Computed values

- Mg₂ZnS₂Se (#36), (110) surface, 12.0 Å thick film: r²SCAN+D3(BJ)-ATM+SOC (remark: doubtful: it includes the strain energy of another functional's geometry) γ_surf 0.60 J/m²
- BaIrGe (#129): BEEF-vdW near-Fermi-level density of states (DOS, window half-width ≈ 0.4 eV) 0.578 states/eV per atom
- TaCo₂B₄ (#71), (010) surface, 7.8 Å thick film: PET-OMat-S (machine-learned potential) γ_surf 3.09 J/m²
- Co₄PtNi₈ (#12): HSE12s computed band gap 0.00 eV
- TiTa₂NbO₈ (#25): MACE-MPA-0 (machine-learned potential) (remark: doubtful: it relaxed to a cell whose proportions differ from the given one's by over 8%) cell volume per atom 18.1 Å³ per atom
- CaPt₂Ga₂ (#129), (100) surface, 6.1 Å thick film: HISS+SOC near-Fermi-level density of states (DOS, window half-width ≈ 0.2 eV) 0.221 states/eV per atom
- chalcopyrite copper aluminum diselenide, Ag on the Al site (Ag(Al)), site fraction 1/8: PET-OMat-S (machine-learned potential) substitution energy E_sub 2.12 eV
- AgFeF₄ (#63), Ru on the Fe site (Ru(Fe)), site fraction 1/6: HSE12s (remark: not the ground state; doubtful) computed widest band gap in the vicinity of the Fermi level 2.872 eV
- ordered Sn₀.₅Ge₀.₅ (#194), (0001) surface, slab thickness 7.1 Å, H-passivated: HSE06 CBM depth below vacuum 4.20 eV
- CsCu₃O₂ (#164), Ni on the Cu site (Ni(Cu)), site fraction 1/18: HISS computed widest band gap in the vicinity of the Fermi level 3.147 eV, computed HOMO-LUMO gap 3.147 eV, cell spin magnetic moment 1 μB, largest atomic spin magnetic moment 0.957 μB
- V₉Se₈ (#1), Cl on the Se site (Cl(Se)) (site 2 of 8), site fraction 1/16: HSE06 substitution energy E_sub 0.93 eV
- Na₂AgTlF₆ (#146), neutral Tl-on-Na antisite defect (Tl(Na)) (site 2 of 2), 30-atom supercell: r²SCAN computed widest band gap in the vicinity of the Fermi level 1.675 eV, computed HOMO-LUMO gap 1.451 eV